DFT results

1. chalcopyrite CuBS2, biaxial ε∥ = -0.8%, (100) plane: DFT-PBEsol V/N 13.7 Å3/atom
2. V6MnCo in Cmmm, no. 65, Cmmm ordering: MACE-MPA-0 (machine-learned potential) V/N 12.6 Å3/atom